Computed values

We ran HSE06 (relaxed in HSE06) on N on O's site in amorphous Ga-Zn oxide (Ga:Zn = 1:5) (at an O site originally bonded to Ga at 1.80 Å, Ga at 1.82 Å, Zn at 1.96 Å) (remark: a learned potential made the glass; not checked against measurements, and a related check on crystals missed; one site in one model) and found that its reaction energy ΔE for V_O (charge 0) + ½N2 → filled site (charge -1) with E_F at the conduction band minimum (negative if favourable) is 0.37 eV and its reaction energy ΔE for V_O (charge +2) + ½N2 → filled site (charge -1) with E_F at the conduction band minimum (negative if favourable) is -1.30 eV.

We ran HSE06 (relaxed in HSE06) on the O-site F dopant in amorphous InGaZnO (In/Ga/Zn = 2/1/2) (first shell of the O site before the defect is introduced: Ga at 1.80 Å, Zn at 1.96 Å, In at 2.10 Å) (remark: a learned potential made the glass; not checked against measurements; one site in one model) and found that its reaction energy ΔE for V_O (charge 0) + ½F2 → filled site (charge +1) with E_F at the conduction band minimum (negative if favourable) is -3.78 eV and its reaction energy ΔE for V_O (charge +2) + ½F2 → filled site (charge +1) with E_F at the conduction band minimum (negative if favourable) is -4.33 eV.

We ran HSE06 (relaxed in HSE06) on F on O's site in amorphous In-Ga-Zn oxide (In:Ga:Zn = 4:2:3) (at an O site originally bonded to In at 2.09 Å, In at 2.19 Å, In at 2.24 Å, In at 2.28 Å) (remark: a learned potential made the glass; not checked against measurements; one site in one model) and found that its reaction energy ΔE for V_O (charge +2) + ½F2 → filled site (charge +1) with E_F at the conduction band minimum (negative if favourable) is -4.18 eV.

When the O-site F dopant in amorphous InGaZnO (In/Ga/Zn = 3/2/1) (on the oxygen site formerly bound to gallium at 1.88 Å, zinc at 1.98 Å and indium at 2.36 and 2.58 Å) is calculated with DD-PBE0 (remark: a learned potential made the glass; not checked against measurements; one site in one model), the reaction energy ΔE for V_O (charge 0) + ½F2 → filled site (charge +1) with E_F at the conduction band minimum (negative if favourable) is -4.56 eV and the reaction energy ΔE for V_O (charge +2) + ½F2 → filled site (charge +1) with E_F at the conduction band minimum (negative if favourable) is -5.26 eV.

When amorphous indium zinc oxide (1:5 In:Zn) with one O replaced by N (on a host O site, original nearest neighbours Zn (1.98 Å), Zn (2.01 Å), In (2.16 Å) and In (2.23 Å)) is calculated with HISS (remark: a learned potential made the glass; not checked against measurements, and a related check on crystals missed; one site in one model), the reaction energy ΔE for V_O (charge 0) + ½N2 → filled site (charge -1) with E_F at the conduction band minimum (negative if favourable) is -0.23 eV and the reaction energy ΔE for V_O (charge +2) + ½N2 → filled site (charge -1) with E_F at the conduction band minimum (negative if favourable) is -0.94 eV.

We ran r2SCAN on the Cl_O defect in amorphous InGaZnO4 with a low mass density of 4.75 g cm⁻³ (on the oxygen site formerly bound to gallium at 1.88 Å, zinc at 2.01 Å and indium at 2.26 and 2.45 Å) (remark: a learned potential made the glass; not checked against measurements; one site in one model) and found that its reaction energy ΔE for V_O (charge 0) + ½Cl2 → filled site (charge +1) with E_F at the conduction band minimum (negative if favourable) is -2.35 eV and its reaction energy ΔE for V_O (charge +2) + ½Cl2 → filled site (charge +1) with E_F at the conduction band minimum (negative if favourable) is -2.11 eV.

We ran HISS on amorphous gallium zinc oxide (1:1 Ga:Zn) with one O replaced by N (O site with Ga–O = 1.79 Å and Zn–O = 1.90, 1.95 Å before defect formation) (remark: a learned potential made the glass; not checked against measurements, and a related check on crystals missed; one site in one model) and found that its reaction energy ΔE for V_O (charge 0) + ½N2 → filled site (charge -1) with E_F at the conduction band minimum (negative if favourable) is -0.64 eV and its reaction energy ΔE for V_O (charge +2) + ½N2 → filled site (charge -1) with E_F at the conduction band minimum (negative if favourable) is -3.12 eV.

When the O-site F dopant in amorphous InGaZnO (In/Ga/Zn = 10/1/1) (O site with Ga–O = 1.84 Å and In–O = 2.04, 2.14 Å before defect formation) is calculated with HSE06 (remark: a learned potential made the glass; not checked against measurements; one site in one model), the reaction energy ΔE for V_O (charge 0) + ½F2 → filled site (charge +1) with E_F at the conduction band minimum (negative if favourable) is -4.00 eV and the reaction energy ΔE for V_O (charge +2) + ½F2 → filled site (charge +1) with E_F at the conduction band minimum (negative if favourable) is -3.88 eV.

We ran r2SCAN on amorphous indium gallium oxide (1:2 In:Ga) with one O replaced by N (at an O site with original Ga–O bond lengths of 1.88, 1.91 and 1.95 Å) (remark: a learned potential made the glass; not checked against measurements, and a related check on crystals missed; one site in one model) and found that its reaction energy ΔE for V_O (charge 0) + ½N2 → filled site (charge -1) with E_F at the conduction band minimum (negative if favourable) is -0.82 eV and its reaction energy ΔE for V_O (charge +2) + ½N2 → filled site (charge -1) with E_F at the conduction band minimum (negative if favourable) is -0.63 eV.

We ran DD-PBE0 on N on O's site in amorphous In-Ga oxide (In:Ga = 1:5) (at an O site originally bonded to Ga at 1.91 Å, Ga at 2.06 Å, Ga at 2.07 Å, In at 2.33 Å) (remark: a learned potential made the glass; not checked against measurements, and a related check on crystals missed; one site in one model) and found that its reaction energy ΔE for V_O (charge 0) + ½N2 → filled site (charge -1) with E_F at the conduction band minimum (negative if favourable) is -1.26 eV and its reaction energy ΔE for V_O (charge +2) + ½N2 → filled site (charge -1) with E_F at the conduction band minimum (negative if favourable) is -2.60 eV.

We ran r2SCAN on F on O's site in amorphous In-Ga oxide (In:Ga = 2:1) (at an O site originally bonded to Ga at 1.85 Å, In at 2.17 Å, In at 2.18 Å, Ga at 2.23 Å) (remark: a learned potential made the glass; not checked against measurements; one site in one model) and found that its reaction energy ΔE for V_O (charge 0) + ½F2 → filled site (charge +1) with E_F at the conduction band minimum (negative if favourable) is -4.83 eV and its reaction energy ΔE for V_O (charge +2) + ½F2 → filled site (charge +1) with E_F at the conduction band minimum (negative if favourable) is -3.78 eV.

When F on O's site in amorphous In-Ga oxide (In:Ga = 3:1) (at an O site originally bonded to In at 2.14 Å, In at 2.19 Å, In at 2.28 Å) is calculated with HSE06 (remark: a learned potential made the glass; not checked against measurements; one site in one model), the reaction energy ΔE for V_O (charge 0) + ½F2 → filled site (charge +1) with E_F at the conduction band minimum (negative if favourable) is -4.88 eV and the reaction energy ΔE for V_O (charge +2) + ½F2 → filled site (charge +1) with E_F at the conduction band minimum (negative if favourable) is -4.56 eV.